Relaxed structures from a DFT study of these cases:
- a layer of atomic O on the Ru(0001) surface; 15.7 O atoms/nm²
- subsurface interstitial O under the Ru(0001) surface
- inward diffusion of O at the Ru(0001) surface
- outward diffusion of O at the Ru(0001) surface
- the transition state for diffusion of O into the Ru(0001) surface

They can include metastable forms, forms that only their symmetry keeps from distorting, and reference structures, such as a clean host or a free molecule. Many lattices were held, and may come from another functional. Learned potentials proposed many of the starting structures, and made any amorphous part.

A slab (9 O and 54 Ru atoms), relaxed in rev-vdW-DF2 with the first 18 atoms held:
63
Lattice="8.127 0 0 -4.0635 7.0382 0 0 0 24.2" pbc="T T F"
Ru 0 1.564 5.5
Ru 2.709 1.564 5.5
Ru 5.418 1.564 5.5
Ru -1.355 3.91 5.5
Ru 1.354 3.91 5.5
Ru 4.064 3.91 5.5
Ru -2.709 6.256 5.5
Ru 0 6.256 5.5
Ru 2.709 6.256 5.5
Ru 1.355 0.782 7.637
Ru 4.064 0.782 7.637
Ru 6.772 0.782 7.637
Ru 0 3.128 7.637
Ru 2.709 3.128 7.637
Ru 5.418 3.128 7.637
Ru -1.355 5.474 7.637
Ru 1.355 5.474 7.637
Ru 4.064 5.474 7.637
Ru 0.001 1.565 9.758
Ru 2.71 1.565 9.758
Ru 5.419 1.565 9.758
Ru -1.354 3.911 9.758
Ru 1.355 3.911 9.758
Ru 4.064 3.911 9.758
Ru -2.708 6.257 9.758
Ru 0.001 6.257 9.758
Ru 2.71 6.257 9.758
Ru 1.358 0.784 11.907
Ru 4.067 0.784 11.907
Ru 6.776 0.784 11.907
Ru 0.003 3.131 11.907
Ru 2.712 3.13 11.907
Ru 5.421 3.13 11.907
Ru -1.351 5.476 11.907
Ru 1.358 5.477 11.907
Ru 4.067 5.477 11.907
Ru 0.006 1.568 14.035
Ru 2.715 1.568 14.035
Ru 5.424 1.568 14.035
Ru -1.349 3.914 14.035
Ru 1.36 3.914 14.035
Ru 4.069 3.914 14.035
Ru -2.703 6.26 14.035
Ru 0.006 6.26 14.035
Ru 2.715 6.26 14.035
Ru 1.365 0.788 16.234
Ru 4.074 0.788 16.234
Ru 6.782 0.788 16.234
Ru 0.01 3.134 16.234
Ru 2.719 3.134 16.234
Ru 5.428 3.134 16.234
Ru -1.344 5.48 16.234
Ru 1.365 5.48 16.234
Ru 4.074 5.48 16.234
O 0.01 1.57 17.442
O 2.719 1.57 17.442
O 5.428 1.57 17.442
O -1.344 3.916 17.442
O 1.365 3.916 17.442
O 4.074 3.916 17.442
O -2.698 6.262 17.442
O 0.01 6.262 17.442
O 2.719 6.262 17.442

A slab (9 O and 54 Ru atoms), relaxed in rev-vdW-DF2 with the first 18 atoms held:
63
Lattice="8.127 0 0 -4.0635 7.0382 0 0 0 24.2" pbc="T T F"
Ru 0 1.564 5.5
Ru 2.709 1.564 5.5
Ru 5.418 1.564 5.5
Ru -1.355 3.91 5.5
Ru 1.354 3.91 5.5
Ru 4.064 3.91 5.5
Ru -2.709 6.256 5.5
Ru 0 6.256 5.5
Ru 2.709 6.256 5.5
Ru 1.355 0.782 7.637
Ru 4.064 0.782 7.637
Ru 6.772 0.782 7.637
Ru 0 3.128 7.637
Ru 2.709 3.128 7.637
Ru 5.418 3.128 7.637
Ru -1.355 5.474 7.637
Ru 1.355 5.474 7.637
Ru 4.064 5.474 7.637
Ru 0.004 1.567 9.754
Ru 2.71 1.565 9.771
Ru 5.415 1.566 9.758
Ru -1.349 3.913 9.767
Ru 1.352 3.91 9.761
Ru 4.063 3.907 9.758
Ru -2.704 6.258 9.754
Ru -0.001 6.255 9.761
Ru 2.705 6.254 9.765
Ru 1.349 0.779 11.927
Ru 4.065 0.762 11.922
Ru 6.784 0.778 11.896
Ru -0.006 3.141 11.912
Ru 2.692 3.14 11.922
Ru 5.436 3.139 11.901
Ru -1.347 5.463 11.912
Ru 1.347 5.47 11.913
Ru 4.065 5.487 11.895
Ru 5.483 1.527 13.947
Ru 4.064 3.986 13.947
Ru 2.646 1.528 13.988
Ru 0.006 1.557 14.037
Ru -2.713 6.265 14.036
Ru 1.347 3.914 14.087
Ru -0.001 6.248 14.087
Ru 2.721 6.264 14.075
Ru -1.367 3.904 14.161
O 4.137 2.39 15.396
Ru 6.756 0.753 16.21
Ru 4.029 5.476 16.209
Ru 1.342 0.776 16.252
Ru 1.397 5.499 16.286
Ru 4.092 0.622 16.361
Ru 0.021 3.175 16.375
Ru 2.584 3.234 16.362
Ru -1.304 5.47 16.375
Ru 5.597 3.233 16.49
O -0.034 1.5 17.461
O 5.475 1.487 17.514
O 2.692 1.555 17.469
O 4.025 4 17.514
O -2.782 6.259 17.461
O 1.362 4.014 17.608
O 0.093 6.212 17.607
O -1.236 3.98 17.682

A slab (9 O and 54 Ru atoms), relaxed in rev-vdW-DF2 with the first 18 atoms held:
63
Lattice="8.127 0 0 -4.0635 7.0382 0 0 0 24.2" pbc="T T F"
Ru 0 1.564 5.5
Ru 2.709 1.564 5.5
Ru 5.418 1.564 5.5
Ru -1.355 3.91 5.5
Ru 1.354 3.91 5.5
Ru 4.064 3.91 5.5
Ru -2.709 6.256 5.5
Ru 0 6.256 5.5
Ru 2.709 6.256 5.5
Ru 1.355 0.782 7.637
Ru 4.064 0.782 7.637
Ru 6.772 0.782 7.637
Ru 0 3.128 7.637
Ru 2.709 3.128 7.637
Ru 5.418 3.128 7.637
Ru -1.355 5.474 7.637
Ru 1.355 5.474 7.637
Ru 4.064 5.474 7.637
Ru -1.354 3.91 9.746
Ru 0.004 1.544 9.754
Ru 5.415 1.544 9.754
Ru 2.709 1.564 9.767
Ru 1.374 3.917 9.754
Ru 4.044 3.917 9.754
Ru -2.725 6.269 9.754
Ru 0.016 6.269 9.754
Ru 2.709 6.256 9.77
Ru 0.145 3.045 11.828
Ru 5.275 3.045 11.828
Ru -1.354 5.641 11.828
Ru 1.329 0.767 11.987
Ru 4.09 0.767 11.987
Ru 6.773 0.775 11.967
Ru 2.71 3.158 11.987
Ru 1.361 5.478 11.967
Ru 4.058 5.478 11.967
O -1.354 3.91 12.654
Ru 0.017 1.565 14.13
Ru 2.709 1.564 14.119
Ru 5.402 1.565 14.13
Ru 1.362 3.896 14.13
Ru 4.056 3.895 14.13
Ru -2.7 6.27 14.13
Ru -0.009 6.27 14.13
Ru 2.709 6.256 14.15
Ru -1.354 3.91 14.535
Ru 6.773 0.748 16.29
Ru 1.384 5.491 16.29
Ru 4.035 5.491 16.289
Ru 1.332 0.769 16.353
Ru 4.086 0.769 16.353
Ru 2.709 3.154 16.353
Ru 0.022 3.116 16.472
Ru 5.397 3.116 16.472
Ru -1.354 5.499 16.472
O 2.709 1.564 17.536
O -0.039 1.474 17.594
O 5.457 1.474 17.593
O 1.413 3.989 17.594
O 4.006 3.99 17.593
O -2.807 6.267 17.593
O 0.098 6.268 17.593
O -1.354 3.91 17.663

A slab (9 O and 54 Ru atoms), relaxed in rev-vdW-DF2 with the first 18 atoms held:
63
Lattice="8.127 0 0 -4.0635 7.0382 0 0 0 24.2" pbc="T T F"
Ru 0 1.564 5.5
Ru 2.709 1.564 5.5
Ru 5.418 1.564 5.5
Ru -1.355 3.91 5.5
Ru 1.354 3.91 5.5
Ru 4.064 3.91 5.5
Ru -2.709 6.256 5.5
Ru 0 6.256 5.5
Ru 2.709 6.256 5.5
Ru 1.355 0.782 7.637
Ru 4.064 0.782 7.637
Ru 6.772 0.782 7.637
Ru 0 3.128 7.637
Ru 2.709 3.128 7.637
Ru 5.418 3.128 7.637
Ru -1.355 5.474 7.637
Ru 1.355 5.474 7.637
Ru 4.064 5.474 7.637
Ru 5.415 1.558 9.743
Ru 0.003 6.262 9.743
Ru 0.005 1.566 9.762
Ru 2.706 1.565 9.773
Ru -1.348 3.907 9.753
Ru 1.355 3.904 9.762
Ru 4.054 3.903 9.753
Ru -2.708 6.267 9.753
Ru 2.704 6.258 9.754
Ru 1.349 0.795 11.928
Ru 4.072 0.777 11.945
Ru 6.771 0.779 11.923
Ru 5.415 3.048 11.863
Ru 0.007 3.124 11.906
Ru 2.695 3.125 11.928
Ru -1.287 5.516 11.863
Ru 1.356 5.476 11.923
Ru 3.996 5.513 11.869
O -2.668 4.669 13.245
Ru 0.001 1.562 14.045
Ru 1.356 3.909 14.045
Ru 5.417 1.54 14.089
Ru 2.717 1.559 14.072
Ru 0.019 6.269 14.089
Ru 2.692 6.265 14.128
Ru -1.18 3.809 14.223
Ru 3.91 3.815 14.171
Ru -2.704 6.436 14.171
Ru 6.769 0.748 16.245
Ru 1.382 5.494 16.245
Ru 4.082 0.771 16.298
Ru 4.021 5.499 16.288
Ru 1.336 0.761 16.354
Ru -0.008 3.133 16.405
Ru 5.419 3.14 16.368
Ru 2.718 3.154 16.354
Ru -1.364 5.468 16.368
O -0.05 1.493 17.538
O 5.452 1.501 17.515
O 2.723 1.556 17.52
O 1.391 3.989 17.538
O 0.072 6.258 17.515
O -1.367 3.917 17.591
O 4.034 3.978 17.562
O -2.782 6.248 17.562

A slab (9 O and 54 Ru atoms), relaxed in rev-vdW-DF2 with the first 18 atoms held:
63
Lattice="8.127 0 0 -4.0635 7.0382 0 0 0 24.2" pbc="T T F"
Ru 0 1.564 5.5
Ru 2.709 1.564 5.5
Ru 5.418 1.564 5.5
Ru -1.355 3.91 5.5
Ru 1.354 3.91 5.5
Ru 4.064 3.91 5.5
Ru -2.709 6.256 5.5
Ru 0 6.256 5.5
Ru 2.709 6.256 5.5
Ru 1.355 0.782 7.637
Ru 4.064 0.782 7.637
Ru 6.772 0.782 7.637
Ru 0 3.128 7.637
Ru 2.709 3.128 7.637
Ru 5.418 3.128 7.637
Ru -1.355 5.474 7.637
Ru 1.355 5.474 7.637
Ru 4.064 5.474 7.637
Ru -0.015 1.574 9.752
Ru 2.709 1.564 9.761
Ru 5.432 1.574 9.753
Ru -1.355 3.91 9.754
Ru 1.338 3.917 9.753
Ru 4.079 3.917 9.753
Ru -2.708 6.239 9.753
Ru -0.002 6.239 9.753
Ru 2.709 6.256 9.76
Ru 1.197 0.691 11.844
Ru 4.219 0.691 11.844
Ru 2.708 3.308 11.844
Ru 6.771 0.806 11.957
Ru -0.01 3.133 11.959
Ru 5.426 3.133 11.959
Ru -1.356 5.463 11.958
Ru 1.332 5.461 11.957
Ru 4.084 5.461 11.957
O 2.708 1.563 12.625
Ru -0.001 1.563 14.129
Ru 5.416 1.563 14.129
Ru -1.356 3.909 14.131
Ru 1.353 3.91 14.129
Ru 4.062 3.91 14.129
Ru -2.711 6.256 14.129
Ru -0.002 6.256 14.129
Ru 2.707 6.255 14.137
Ru 2.708 1.564 14.5
Ru 6.771 0.739 16.298
Ru 1.389 5.494 16.299
Ru 4.026 5.494 16.297
Ru 1.306 0.755 16.412
Ru 4.109 0.755 16.413
Ru 0.012 3.121 16.353
Ru 5.405 3.121 16.353
Ru 2.708 3.183 16.413
Ru -1.355 5.488 16.353
O -1.355 3.91 17.534
O -0.061 1.523 17.581
O 5.476 1.524 17.582
O 2.708 1.564 17.594
O 1.359 3.981 17.583
O 4.058 3.982 17.582
O -2.775 6.224 17.581
O 0.063 6.225 17.582

A slab (9 O and 54 Ru atoms), relaxed in rev-vdW-DF2 with the first 18 atoms held:
63
Lattice="8.127 0 0 -4.0635 7.0382 0 0 0 24.2" pbc="T T F"
Ru 0 1.564 5.5
Ru 2.709 1.564 5.5
Ru 5.418 1.564 5.5
Ru -1.355 3.91 5.5
Ru 1.354 3.91 5.5
Ru 4.064 3.91 5.5
Ru -2.709 6.256 5.5
Ru 0 6.256 5.5
Ru 2.709 6.256 5.5
Ru 1.355 0.782 7.637
Ru 4.064 0.782 7.637
Ru 6.772 0.782 7.637
Ru 0 3.128 7.637
Ru 2.709 3.128 7.637
Ru 5.418 3.128 7.637
Ru -1.355 5.474 7.637
Ru 1.355 5.474 7.637
Ru 4.064 5.474 7.637
Ru 0.002 1.567 9.763
Ru 2.71 1.571 9.767
Ru 5.416 1.569 9.767
Ru -1.355 3.91 9.755
Ru 1.356 3.911 9.765
Ru 4.061 3.908 9.77
Ru -2.705 6.257 9.752
Ru 0 6.258 9.751
Ru 2.707 6.252 9.768
Ru 1.359 0.784 11.903
Ru 4.061 0.784 11.913
Ru 6.769 0.782 11.898
Ru 0.002 3.131 11.912
Ru 2.713 3.134 11.93
Ru 5.412 3.138 11.917
Ru -1.349 5.467 11.909
Ru 1.354 5.469 11.913
Ru 4.064 5.469 11.899
Ru 0.015 1.552 14.008
Ru 2.709 1.596 14.043
Ru 5.391 1.577 14.018
Ru -0.004 6.233 14.049
Ru 2.692 6.224 14.025
Ru -2.668 6.251 14.023
Ru -1.362 3.892 14.064
Ru 1.379 3.902 14.062
Ru 4.045 3.891 14.08
Ru 6.74 0.756 16.079
Ru 4.032 5.503 16.135
Ru 1.335 0.787 16.163
Ru 4.07 0.795 16.182
Ru 0.037 3.078 16.191
Ru -1.349 5.458 16.221
Ru 5.322 3.131 16.35
Ru 1.41 5.411 16.354
O 5.476 1.431 17.407
O -0.056 1.48 17.364
O 2.689 1.615 17.369
Ru 2.911 3.555 17.418
O -1.326 3.888 17.385
O -2.72 6.233 17.387
O -0.021 6.292 17.426
O 1.059 3.922 17.693
O 2.87 5.587 17.722
O 4.487 3.548 18.219

A slab (9 O and 54 Ru atoms), relaxed in rev-vdW-DF2 with the first 18 atoms held:
63
Lattice="8.127 0 0 -4.0635 7.0382 0 0 0 24.2" pbc="T T F"
Ru 0 1.564 5.5
Ru 2.709 1.564 5.5
Ru 5.418 1.564 5.5
Ru -1.355 3.91 5.5
Ru 1.354 3.91 5.5
Ru 4.064 3.91 5.5
Ru -2.709 6.256 5.5
Ru 0 6.256 5.5
Ru 2.709 6.256 5.5
Ru 1.355 0.782 7.637
Ru 4.064 0.782 7.637
Ru 6.772 0.782 7.637
Ru 0 3.128 7.637
Ru 2.709 3.128 7.637
Ru 5.418 3.128 7.637
Ru -1.355 5.474 7.637
Ru 1.355 5.474 7.637
Ru 4.064 5.474 7.637
Ru 0.004 1.562 9.758
Ru 2.709 1.557 9.773
Ru 5.414 1.562 9.758
Ru -1.355 3.915 9.756
Ru 1.355 3.909 9.76
Ru 4.063 3.909 9.759
Ru -2.705 6.26 9.762
Ru -0.005 6.26 9.762
Ru 2.709 6.257 9.77
Ru 1.361 0.779 11.937
Ru 4.056 0.778 11.937
Ru 6.772 0.784 11.904
Ru -0.011 3.124 11.894
Ru 2.709 3.119 11.903
Ru 5.429 3.124 11.894
Ru -1.355 5.485 11.92
Ru 1.343 5.489 11.906
Ru 4.075 5.489 11.905
Ru 1.281 3.872 13.945
Ru 4.137 3.872 13.944
Ru -0.006 1.578 14.041
Ru 5.422 1.578 14.04
Ru 2.709 6.354 14.015
Ru 2.708 1.587 14.142
Ru -1.355 3.898 14.054
Ru -2.697 6.269 14.082
Ru -0.013 6.269 14.083
O 2.71 4.567 15.351
Ru 6.772 0.774 16.214
Ru 1.369 0.742 16.343
Ru 4.05 0.742 16.344
Ru 0.015 3.138 16.279
Ru 5.401 3.139 16.279
Ru -1.354 5.503 16.317
Ru 1.308 5.596 16.34
Ru 4.11 5.597 16.34
Ru 2.708 2.926 16.474
O -0.037 1.529 17.476
O 5.454 1.531 17.477
O -1.355 3.911 17.462
O 1.357 3.968 17.5
O 4.06 3.968 17.5
O -2.731 6.26 17.597
O 0.023 6.26 17.598
O 2.709 1.419 17.655

A slab (9 O and 54 Ru atoms), relaxed in rev-vdW-DF2 with the first 18 atoms held:
63
Lattice="8.127 0 0 -4.0635 7.0382 0 0 0 24.2" pbc="T T F"
Ru 0 1.564 5.5
Ru 2.709 1.564 5.5
Ru 5.418 1.564 5.5
Ru -1.355 3.91 5.5
Ru 1.354 3.91 5.5
Ru 4.064 3.91 5.5
Ru -2.709 6.256 5.5
Ru 0 6.256 5.5
Ru 2.709 6.256 5.5
Ru 1.355 0.782 7.637
Ru 4.064 0.782 7.637
Ru 6.772 0.782 7.637
Ru 0 3.128 7.637
Ru 2.709 3.128 7.637
Ru 5.418 3.128 7.637
Ru -1.355 5.474 7.637
Ru 1.355 5.474 7.637
Ru 4.064 5.474 7.637
Ru 0.017 1.571 9.761
Ru 2.709 1.564 9.77
Ru 5.401 1.571 9.761
Ru -1.355 3.91 9.772
Ru 1.356 3.892 9.761
Ru 4.061 3.892 9.761
Ru -2.695 6.268 9.761
Ru -0.015 6.268 9.761
Ru 2.709 6.256 9.757
Ru 6.772 0.859 11.837
Ru 1.287 5.436 11.836
Ru 4.13 5.435 11.836
Ru 0 3.128 11.942
Ru 5.417 3.128 11.942
Ru -1.355 5.475 11.941
Ru 1.359 0.785 11.967
Ru 4.058 0.785 11.967
Ru 2.708 3.122 11.967
Ru 2.708 6.256 13.639
Ru -0.013 1.571 14.086
Ru 2.708 1.564 14.148
Ru 5.429 1.571 14.086
Ru -1.355 3.909 14.118
Ru 1.341 3.916 14.086
Ru 4.076 3.916 14.086
Ru -2.709 6.241 14.086
Ru -0.001 6.241 14.087
O 2.708 6.256 15.511
Ru 1.286 0.742 16.355
Ru 4.129 0.742 16.355
Ru 0.026 3.112 16.352
Ru 5.39 3.112 16.352
Ru 2.708 3.204 16.357
Ru -1.356 5.503 16.351
Ru 6.771 0.842 16.478
Ru 1.303 5.443 16.48
Ru 4.113 5.443 16.48
O 2.708 1.562 17.459
O -1.356 3.909 17.514
O 0.018 1.589 17.645
O 5.398 1.589 17.645
O 1.34 3.879 17.647
O 4.075 3.879 17.647
O -2.678 6.259 17.645
O -0.034 6.259 17.645

A slab (9 O and 54 Ru atoms), relaxed in rev-vdW-DF2 with the first 18 atoms held:
63
Lattice="8.127 0 0 -4.0635 7.0382 0 0 0 24.2" pbc="T T F"
Ru 0 1.564 5.5
Ru 2.709 1.564 5.5
Ru 5.418 1.564 5.5
Ru -1.355 3.91 5.5
Ru 1.354 3.91 5.5
Ru 4.064 3.91 5.5
Ru -2.709 6.256 5.5
Ru 0 6.256 5.5
Ru 2.709 6.256 5.5
Ru 1.355 0.782 7.637
Ru 4.064 0.782 7.637
Ru 6.772 0.782 7.637
Ru 0 3.128 7.637
Ru 2.709 3.128 7.637
Ru 5.418 3.128 7.637
Ru -1.355 5.474 7.637
Ru 1.355 5.474 7.637
Ru 4.064 5.474 7.637
Ru -1.355 3.86 9.716
Ru -2.753 6.282 9.716
Ru 0.043 6.282 9.716
Ru 0.007 1.566 9.775
Ru 2.709 1.576 9.788
Ru 5.41 1.567 9.774
Ru 1.364 3.903 9.778
Ru 4.053 3.903 9.777
Ru 2.709 6.25 9.785
Ru -1.355 5.472 11.594
Ru -0.004 3.123 11.935
Ru 5.421 3.123 11.934
Ru 1.362 5.48 11.936
Ru 4.054 5.48 11.936
Ru 1.345 0.779 11.952
Ru 4.072 0.78 11.952
Ru 6.772 0.782 11.957
Ru 2.708 3.135 11.972
O -1.356 5.437 13.479
Ru 0.036 1.582 14.08
Ru 2.707 1.563 14.13
Ru 5.379 1.582 14.08
Ru 1.358 3.9 14.11
Ru 4.057 3.9 14.11
Ru 2.707 6.224 14.143
Ru -2.86 6.35 14.245
Ru 0.148 6.35 14.245
Ru -1.356 3.704 14.293
Ru 6.77 0.751 16.275
Ru 1.41 5.489 16.33
Ru 4.003 5.488 16.329
Ru 1.334 0.773 16.381
Ru 4.078 0.774 16.381
Ru 0.006 3.128 16.41
Ru 5.408 3.128 16.41
Ru 2.707 3.151 16.363
Ru -1.357 5.48 16.411
O -0.057 1.499 17.567
O 5.47 1.499 17.567
O 2.706 1.574 17.571
O -1.356 3.913 17.609
O 1.392 3.962 17.593
O 4.022 3.962 17.593
O -2.795 6.248 17.592
O 0.081 6.25 17.591

A slab (9 O and 54 Ru atoms), relaxed in rev-vdW-DF2 with the first 18 atoms held:
63
Lattice="8.127 0 0 -4.0635 7.0382 0 0 0 24.2" pbc="T T F"
Ru 0 1.564 5.5
Ru 2.709 1.564 5.5
Ru 5.418 1.564 5.5
Ru -1.355 3.91 5.5
Ru 1.354 3.91 5.5
Ru 4.064 3.91 5.5
Ru -2.709 6.256 5.5
Ru 0 6.256 5.5
Ru 2.709 6.256 5.5
Ru 1.355 0.782 7.637
Ru 4.064 0.782 7.637
Ru 6.772 0.782 7.637
Ru 0 3.128 7.637
Ru 2.709 3.128 7.637
Ru 5.418 3.128 7.637
Ru -1.355 5.474 7.637
Ru 1.355 5.474 7.637
Ru 4.064 5.474 7.637
Ru 1.356 3.91 9.748
Ru 4.062 3.91 9.748
Ru 0.004 1.564 9.755
Ru 2.709 1.564 9.758
Ru 5.414 1.564 9.755
Ru -1.355 3.907 9.767
Ru -2.71 6.26 9.767
Ru 0.001 6.26 9.767
Ru 2.709 6.257 9.767
Ru 1.351 0.795 11.924
Ru 4.067 0.795 11.924
Ru 6.772 0.783 11.901
Ru 0.008 3.125 11.901
Ru 2.709 3.135 11.922
Ru 5.41 3.125 11.901
Ru -1.355 5.471 11.904
Ru 1.367 5.469 11.903
Ru 4.051 5.469 11.902
Ru -1.355 3.735 13.998
Ru -2.844 6.335 13.983
Ru 0.135 6.335 13.983
Ru 0.033 1.582 14.083
Ru 2.709 1.577 14.083
Ru 5.385 1.582 14.083
Ru 1.368 3.898 14.064
Ru 4.049 3.897 14.064
Ru 2.709 6.224 14.118
O -1.355 5.461 14.863
Ru 6.772 0.739 16.216
Ru 1.331 0.754 16.332
Ru 4.086 0.754 16.332
Ru 2.709 3.146 16.283
Ru 1.388 5.517 16.281
Ru 4.029 5.517 16.28
Ru -0.018 3.141 16.358
Ru 5.435 3.141 16.358
Ru -1.355 5.473 16.77
O -0.063 1.5 17.495
O 5.481 1.5 17.495
O 2.709 1.577 17.497
O 1.394 3.966 17.5
O 4.024 3.967 17.5
O -1.355 3.77 17.701
O -2.909 6.328 17.675
O 0.199 6.328 17.675
